Calculated properties

Task: estimate the r2SCAN+rVV10 result for the ligand transfer F* + SiHCl(CH3)2 → H* + SiFCl(CH3)2, which hands H to a top Hf atom (originally bonded to 6 F) on amorphous HfF4 (a-HfF4) (surface area of 1.39 nm² per cell) (remark: one site of one small amorphous model).
Answer: length of the newly formed H-Hf bond in the product 1.83 angstrom